With r²SCAN+rVV10, we obtain for Ge<sub>3</sub>Pd<sub>2</sub>Sc<sub>2</sub> (Cmcm) a calculated band gap of 0.00 eV. With DFT-HSE06, we obtain for ordered PbCd<sub>3</sub>Se<sub>3.5</sub>S<sub>0.5</sub> (Cm) a calculated minimum direct band gap of 1.377 eV. Calculations on Fe4AlSi3 (P4/mmm) with DFT-r2SCAN yield a density of electronic states g(E) within roughly 0.2 eV on either side of the Fermi level of 0.334 states/eV per atom. With AM05, we obtain for AlTe<sub>6</sub>Y<sub>3</sub> (R-3) (4 GPa) (remark: doubtful: the gap is so narrow that the bands may be crossed or inverted) a calculated minimum direct band gap of 0.969 eV. With rev-vdW-DF2, we obtain for HfNbPtS<sub>6</sub> (P3m1) a calculated band gap of 0.00 eV. With PBEsol+D3(BJ), we obtain for montroydite (HgO) (uniaxially strained by +1.5% along [100]) (remark: doubtful: it relaxed to a cell whose proportions differ from the given one's by over 8%; without LO-TO splitting) a highest phonon wavenumber at q = 0 (without LO–TO splitting) of 458 1/cm. Calculations on CuIn<sub>3</sub>Sb<sub>2</sub>Se<sub>2</sub> (P-4m2) (cell parameters taken from CuIn<sub>3</sub>Sb<sub>2</sub>Te<sub>2</sub>) with DFT-r2SCAN yield an avg. NN distance r<sub>NN</sub> of 2.740 Å and an average distance from the Se site to its 4 nearest neighbors of 2.674 Å. With DFT-HSE06, we obtain for F<sub>6</sub>NaNiTl<sub>2</sub> (I4/mmm) a calculated band gap of 1.47 eV. With DFT-PBEsol, we obtain for O<sub>8</sub>Pb<sub>2</sub>Sn<sub>3</sub> (C2/m) a G<sub>VRH</sub> of 32.74 GPa, a Young's modulus (Voigt–Reuss–Hill average) of 86.43 GPa, a ν (Hill average) of 0.320, a v<sub>L</sub> (polycrystal) of 4.084 km s⁻¹ and a polycrystalline shear wave velocity of 2.102 km s⁻¹. With SevenNet-0 (machine-learned potential), we obtain for C<sub>3</sub>NbSi<sub>2</sub> (P3m1) a single-crystal elastic constant C44 of 45.68 GPa, a ν (Hill average) of 0.341, a v<sub>L</sub> (polycrystal) of 8.350 km s⁻¹, a polycrystalline shear wave velocity of 4.107 km s⁻¹ and a Θ<sub>D</sub> (elastic) of 604.5 K. With EAM (force field), we obtain for Al<sub>5</sub>MoTi<sub>6</sub> (Cmmm) a cell volume per atom of 17.8 Å3/atom. With DFT-PBEsol, we obtain for LiYbAu2P2 (P-3m1) a lowest zone-centre optic mode frequency (negative when imaginary) of 46.69 1/cm. Calculations on Cu4Ga2N (I41/amd) with DFT-r2SCAN yield a cell volume per atom of 12.8 Å3/atom. With DFT-r2SCAN, we obtain for CuMoO4 (C2/c) a maximum atom-resolved spin moment of 0.668 μ_B. With mBJ, we obtain for ordered Sn<sub>0.2</sub>Ge<sub>0.8</sub>Te (Cm) (uniaxially strained by +2% along [100]) (remark: doubtful) a conduction-band effective mass of 0.09 mₑ. With DFT-r2SCAN, we obtain for BaRh<sub>3</sub>Zn<sub>2</sub> (P6/mmm) (under biaxial strain of -1.2% in the (0001) plane) a calculated band gap of 0.00 eV.